r2SCAN with HSE06 band edges gives a Zn antisite on the Al site (Zn<sub>Al</sub>) in defect chalcopyrite ZnAl<sub>2</sub>Se<sub>4</sub> (Wyckoff position 2b at (0, 0, 0.5), most favourable chemical potential limit for the defect) (remark: further charges may be stable) an E<sub>form</sub> at the VBM (q = +1) of 1.29 eV, an E<sub>form</sub> at the VBM (q = 0) of 0.96 eV and an E<sub>form</sub> at the VBM (q = -1) of 1.79 eV.
DD-RSH-CAM gives substitutional K on the Ba site (K<sub>Ba</sub>) in BaGa<sub>2</sub>Se<sub>4</sub> [Cccm] (remark: further charges may be stable) a (+/−) thermodynamic transition level above the valence band edge of 0.43 eV and a (+/−) thermodynamic transition level below the conduction band edge of 3.01 eV.